Computed values

Task: estimate the r2SCAN+rVV10 result for the etch step *GaCl + HF(g) → *GaCl-F + H (on 1 N) (HF splitting its H-F bond) on GaN(0001), with three Cl for every four top Ga atoms (at a site where one Ga atom starts bonded to N at 1.94, N at 1.95, N at 1.97, Cl at 2.17 Å, 1.05 nm² cell) (remark: the polar slab has an unscreened field; the saddle covers only a later part of the step).
Answer: r(Ga-F) at the TS, bond formed 1.87 Å, interatomic F-H distance in the activated complex (bond cleaved by the reaction) 1.18 Å and lower bound for the TS imaginary mode (magnitude) 822 1/cm